Calculated properties

formula  symmetry  case  theory  remark  result
MgO  Fm-3m  Fe on Mg's site, charge -1, spin 3/2, about D2h symmetry, nucleus: O with 5 Mg at 2.00 to 2.08 Å and 1 Fe at 2.23 Å, 2.23 Å from the atom with the most spin, mean of 4 alike  DD-PBE0 on HSE06 geometries  the sign means little, as η is near 1  ¹⁷O quadrupole coupling constant -0.23 MHz
corundum (Al2O3)  -  O–La defect pair (O_i–La_Al), charge +1, spin 1/2, about C1 symmetry, nucleus: O with 1 O at 1.32 Å, 1 Al at 1.78 Å and 1 La at 2.56 Å, part of the defect and with the most spin  r²SCAN on HSE06 geometries  -  ¹⁷O quadrupole coupling constant 14.3 MHz; local spin population from Voronoi analysis 0.441 electrons
baddeleyite-type HfO2  -  Mg–C defect pair (Mg_Hf–C_O), charge 0, spin 1, on the O site with 3 Hf at a mean 2.08 Å, about C1 symmetry, nucleus: O with 3 Hf at 2.02 to 2.11 Å, 2.73 Å from the atom with the most spin  PBEsol on HSE06 geometries  the ground state is unsure; the sign means little, as η is near 1  ¹⁷O quadrupole coupling constant -0.60 MHz
monoclinic ZrO2  P2_1/c  N–N defect pair (N_O–N_O), charge -1, spin 1/2, on the O site with 4 Zr at a mean 2.21 Å and the O site with 4 Zr at a mean 2.21 Å, about Ci symmetry, nucleus: O with 4 Zr at 2.15 to 2.30 Å, 2.79 Å from the atom with the most spin, mean of 2 alike  hybrid DFT (HSE06)  this charge is never the stable one; the sign means little, as η is near 1  ¹⁷O quadrupole coupling constant 0.66 MHz; nuclear quadrupole coupling asymmetry η 0.97
ordered Hf0.5Zr0.5O2  Pc  Mg–C defect pair (Mg_Hf–C_O), polar orthorhombic phase, Hf and Zr in alternate (001) planes, charge -1, spin 1/2, on the O site with 2 Hf and 1 Zr at a mean 2.11 Å, about C1 symmetry, nucleus: O with 2 Zr at 2.10 to 2.21 Å, 1 Mg at 2.17 Å and 1 Hf at 2.18 Å, 2.75 Å from the atom with the most spin  r²SCAN on HSE06 geometries  -  ¹⁷O quadrupole coupling constant 1.42 MHz; local spin population from Voronoi analysis 0.043 electrons
ZnO  -  Na–Ag defect pair (Na_Zn–Ag_Zn), charge 0, spin 1, about Cs symmetry, nucleus: O with 3 Zn at 1.99 to 2.02 Å and 1 Ag at 2.10 Å, 2.1 Å from the atom with the most spin, mean of 2 alike  r²SCAN on HSE06 geometries  -  ¹⁷O quadrupole coupling constant -3.67 MHz; local spin population from Voronoi analysis 0.264 electrons